Computed values

* CoAu₂Ni₂ [I4mm]: HSE12 density of states within about 0.2 eV of the Fermi level 0.188 states/eV per atom, spin polarisation near the Fermi level -11.73 %, largest spin moment on one atom 1.893 μB
* NiCuZn2Se4 [I-42m]: r2SCAN density of states within about 0.2 eV of the Fermi level 0.663 states/eV per atom
* TiTe₃ [P4/mmm]: r2SCAN+SOC density of states within about 0.2 eV of the Fermi level 0.587 states/eV per atom, largest spin moment on one atom 1.642 μB, largest orbital moment on one atom, in size 0.004 μB
* ScMn₂B₆ [Immm]: BLYP density of states within about 0.2 eV of the Fermi level 0.444 states/eV per atom, spin polarisation near the Fermi level 9.52 %, largest spin moment on one atom 0.600 μB
* Cd₃LaZr₂ [P4/mmm], constrained to the Mg₃LaZr₂ lattice: r2SCAN+rVV10 density of states within about 0.2 eV of the Fermi level 0.960 states/eV per atom
* KHg₄Bi₃ [P4/mmm], biaxially strained by -3% in the (001) plane: OFR2 (remark: doubtful) density of states within about 0.2 eV of the Fermi level 0.439 states/eV per atom
* TaV₂S₃Se₃ [Cm]: rev-vdW-DF2 density of states within about 0.2 eV of the Fermi level 0.566 states/eV per atom, spin polarisation near the Fermi level -23.09 %, largest spin moment on one atom 0.920 μB
* Re₃Se₂Te₄ [P6̄m2]: LDA density of states within about 0.2 eV of the Fermi level 1.078 states/eV per atom, largest spin moment on one atom 0.001 μB